Computed values

- reaction Ti(N(CH3)2)4* → Ti(CH3NCH2)(N(CH3)2)3* + H* on Si-terminated C54-TiSi2(111) precovered with 3.9 N(CH3)2 per nm², periodic surface cell of 1.82 square nanometres: harmonic transition-state theory on optB88-vdW//rev-vdW-DF2 (remark: the same calculation in rev-vdW-DF2 missed its lab check on clean surfaces' barriers; the search may have missed a lower arrangement of the layer; may be too fast, as any rise to the separated fragments isn't counted) log₁₀ of the forward rate constant k_f (s⁻¹) at 200 °C -3.2, log₁₀ of the forward rate constant k_f (s⁻¹) at 300 °C -0.5, log₁₀ of the forward rate constant k_f (s⁻¹) at 400 °C 1.4, base-10 logarithm of the reaction probability per incident gas molecule at 300 °C, if not blocked by the layer -11.9
- the reaction HCOOH* → COOH* + H* on Mo(321) precovered with 1.2 C6H6 per nm², 1.67 nm² cell: harmonic transition-state theory on rev-vdW-DF2 (remark: this method missed its lab check on clean surfaces' barriers) log₁₀ of the forward rate constant k_f (s⁻¹) at 200 °C 10.8, log₁₀ of the forward rate constant k_f (s⁻¹) at 300 °C 11.2, log₁₀ of the forward rate constant k_f (s⁻¹) at 400 °C 11.4, common logarithm of the rate constant of the back reaction in s⁻¹ per site, at 300 °C and unit coverages 4.7
- the reaction AlH(CH3)2Cl* + Cu* → AlH(CH3)Cl* + Cu(CH3)* on Al/Cu-terminated θ-CuAl2(101): harmonic transition-state theory on optB88-vdW//rev-vdW-DF2 (remark: the same calculation in rev-vdW-DF2 missed its lab check on barriers; a bond is so stretched that an adsorbate may be little more than its pieces; the saddle is only one stage's, and another may be higher; the barrier may be far too high, as the path may not begin at the reactant's lowest pose; DFT didn't follow the whole path) log10 of the forward rate coefficient in s⁻¹ per surface site at 200 °C, for unit coverages of the reactants 2.8, log10 of the forward rate coefficient in s⁻¹ per surface site at 300 °C, for unit coverages of the reactants 4.5, log10 of the forward rate coefficient in s⁻¹ per surface site at 400 °C, for unit coverages of the reactants 5.6
- reaction N2H4* → 2 NH2* on Ru(0001) precovered with 1.3 hfac per nm², 1.59 nm² cell, hfac: hexafluoroacetylacetonate: harmonic transition-state theory on rev-vdW-DF2 (remark: this method missed its lab check on clean surfaces' barriers) log₁₀ of the forward rate constant k_f (s⁻¹) at 200 °C 7.8, log₁₀ of the forward rate constant k_f (s⁻¹) at 300 °C 8.8, log₁₀ of the forward rate constant k_f (s⁻¹) at 400 °C 9.5, common logarithm of the rate constant of the back reaction in s⁻¹ per site, at 300 °C and unit coverages -1.2
- the reaction Ir(C2H4)2(Cp)* → Ir(cyclo[CCHCHCHCH])(C2H4)2* + H* on Ir(111) precovered with 1.9 (Cp) per nm², 1.61 nm² cell: harmonic transition-state theory on rev-vdW-DF2 (remark: this method missed its lab check on clean surfaces' barriers; the layer has a lower arrangement that the search missed; the barrier may be too high, as the path starts above the reactants' lowest state; may be too fast, as any rise to the separated fragments isn't counted) log₁₀ of the forward rate constant k_f (s⁻¹) at 200 °C 9.2, log₁₀ of the forward rate constant k_f (s⁻¹) at 300 °C 9.7, log₁₀ of the forward rate constant k_f (s⁻¹) at 400 °C 10.1
- reaction MoCp2* → Mo(Cp)* + (Cp)* on Si-terminated hexagonal MoSi2(10-11): harmonic transition-state theory on rev-vdW-DF2 (remark: this method missed its lab check on barriers; the surface itself rearranges) log₁₀ of the forward rate constant k_f (s⁻¹) at 200 °C 1.4, log₁₀ of the forward rate constant k_f (s⁻¹) at 300 °C 3.6, log₁₀ of the forward rate constant k_f (s⁻¹) at 400 °C 5.2
- the reaction (CH3)2NNH2* → N(CH3)2* + NH2* on Rh(111) precovered with 9.9 F per nm², 1.01 nm² cell: harmonic transition-state theory on optB88-vdW//rev-vdW-DF2 (remark: the same calculation in rev-vdW-DF2 missed its lab check on clean surfaces' barriers; the barrier may be too high, as the path starts above the reactants' lowest state; may be too fast, as any rise to the separated fragments isn't counted) log₁₀ of the forward rate constant k_f (s⁻¹) at 200 °C -1.4, log₁₀ of the forward rate constant k_f (s⁻¹) at 300 °C 1.0, log₁₀ of the forward rate constant k_f (s⁻¹) at 400 °C 2.6
- reaction Ni(Me-amd)2* → Ni(Me-amd)* + Me-amd* on Al-terminated NiAl(100), Me-amd: N,N'-dimethylacetamidinate: harmonic transition-state theory on r²SCAN+rVV10//rev-vdW-DF2 (remark: the same calculation in rev-vdW-DF2 missed its lab check on barriers) log₁₀ of the forward rate constant k_f (s⁻¹) at 200 °C 10.3, log₁₀ of the forward rate constant k_f (s⁻¹) at 300 °C 10.7, log₁₀ of the forward rate constant k_f (s⁻¹) at 400 °C 11.0, common logarithm of the rate constant of the back reaction in s⁻¹ per site, at 300 °C and unit coverages 4.3, log10 of the reactive uptake coefficient per gas-surface collision at T = 300 °C 0.0